Computed values

crystal, system, theory, remark, NQCC C_Q for ¹⁷O [MHz]
"a-InGaZnO₄ (low density, 4.75 g/cc)", "O atom (bonded to 1 In, 1 Ga and 1 Zn; 3.92 Å from the defect) (the lower in coupling of 2 such) at interstitial H (charge +1; as a hydroxyl; nearest metals Zn at 2.5 Å, Ga at 2.6 Å, Zn at 2.6 Å, In at 2.6 Å and In at 2.8 Å)", HSE06 on r²SCAN geometries, such values missed their lab check; a learned potential made the glass, 4.09